{"compound": "InNbO3", "system": "neutral V_{In} in a sheet, 30-atom supercell", "method": "HISS", "calculated HOMO-LUMO energy gap ΔEHL [eV]": 2.100, "M_tot per cell [μB]": 1}
{"compound": "InGa6P4As3", "space_group": "No. 8", "system": "neutral V_{As} (site 3 of 3), 42-atom supercell", "method": "N12", "calculated HOMO-LUMO energy gap ΔEHL [eV]": 0.000}
{"compound": "Li2MnTeO6", "space_group": "No. 5", "system": "neutral Li_{i}, 30-atom supercell", "method": "RS-DDH", "calculated HOMO-LUMO energy gap ΔEHL [eV]": 1.664, "M_tot per cell [μB]": 8, "highest spin magnetic moment among all atomic sites [μB]": 2.909}
{"compound": "VSe2", "system": "I_{Se} in a sheet, 12.5% I-doped", "method": "GGA-PBEsol", "calculated HOMO-LUMO energy gap ΔEHL [eV]": 0.000}